Computed values

## low-density amorphous InGaZnO4 (5.24 g/cm³), O atom (bonded to 2 Ga and 1 Zn; 3.83 Å from the defect) at interstitial H (charge +1; as a hydroxyl; nearest metals Ga at 2.4 Å, Ga at 2.5 Å, Zn at 2.9 Å, Zn at 3.1 Å and Ga at 3.2 Å)
LAK on r2SCAN geometries results
remark: such values missed their lab check; a learned potential made the glass; the sign means little, as η is near 1
C_Q(¹⁷O): 4.19 MHz